Simulation summary

compound, case, method, remark, reactive adsorption energy E_ads vs. gas-phase adsorbate (more negative = stronger binding) [eV]
"Cl2 adsorbed on Si(100)-(2×1) with one NH2 and one H per dimer, all NH2 on the same side of the row", "coverage 0.85 per nm², reacted: split into Cl (on Si) and Cl (unbound), 1 Cl-Cl bond opened", HSE06-D3//r2SCAN+rVV10, not checked against measurements; other products may be lower, -3.85
Sn(NMe2)4 adsorbed on α-cristobalite SiO2(101) with 2.4 OSiMe3 and 2.4 OH per nm², "coverage 0.61 per nm², reacted: split into SnC4H12N2 (unbound), C2H6N (on Si) and C3H9N (with CH3 from the surface, unbound), 2 Sn-N bonds opened", RPBE-D3//r2SCAN+rVV10, not checked against measurements; one of several forms of this termination; other products may be lower, -1.60